MgNa₄Te₂Cl₂ [I4/mmm] by HSE06 (remark: doubtful: the step to a band edge, which was taken from another method's bands, may not hold here) → calculated band gap 1.43 eV
SnGeSi2O8 [P3m1] by revTPSS → calculated band gap 2.86 eV